Simulation summary

Y3Ir2Pd (#123); GGA-PBEsol (remark: doubtful); density of states within about 0.2 eV of the Fermi energy: 0.478 states/eV per atom
PdAu2Sn4 (R-3m), +3% uniaxial strain along [0001], other dimensions held; r²SCAN+SOC; density of states within about 0.2 eV of the Fermi energy: 0.407 states/eV per atom; E_strained − E_unstrained: 7.242 meV atom⁻¹; uniaxial stress σ (positive in tension): 3.246 GPa
Hf2GaN (#166); GGA-PBEsol; density of states within about 0.2 eV of the Fermi energy: 0.348 states/eV per atom; ⟨vF⟩: 5.175 10⁵ m/s; G_VRH: 91.57 GPa; VRH-averaged elastic modulus E: 232.2 GPa; C11: 307.0 GPa; C12: 78.04 GPa
Nb3W2Mo (#10), uniaxial strain ε = +0.75% along [001]; r²SCAN; density of states within about 0.2 eV of the Fermi energy: 0.621 states/eV per atom; E_strained − E_unstrained: 0.638 meV atom⁻¹; uniaxial stress σ (positive in tension): 1.569 GPa
HfNbInAl (#99); TM; density of states within about 0.2 eV of the Fermi energy: 0.478 states/eV per atom; ⟨vF⟩: 4.106 10⁵ m/s
YNiP (P63/mmc); r²SCAN; density of states within about 0.2 eV of the Fermi energy: 0.482 states/eV per atom
GeSnS3Te (P3m1); HSE06+D3(BJ); density of states within about 0.2 eV of the Fermi energy: 0.197 states/eV per atom
TiVS2Se2 (#164); r²SCAN+D3(BJ); density of states within about 0.2 eV of the Fermi energy: 0.341 states/eV per atom; spin polarization around the Fermi energy: 51.43 %; maximum site-projected spin moment: 1.248 μ_B
ZrAgZn2 (#123); WC; density of states within about 0.2 eV of the Fermi energy: 0.732 states/eV per atom
BaPt2Ni (#166); r²SCAN+rVV10+SOC; density of states within about 0.2 eV of the Fermi energy: 0.674 states/eV per atom; ⟨vF⟩: 4.288 10⁵ m/s
Sc3CoAl3Sn2 (#189), fixed Sc3CoAl3Ge2 cell; r²SCAN; density of states within about 0.2 eV of the Fermi energy: 0.279 states/eV per atom
HgSn4S5 (#166), fixed PbSn4S5 cell; DFT-LDA; density of states within about 0.2 eV of the Fermi energy: 0.081 states/eV per atom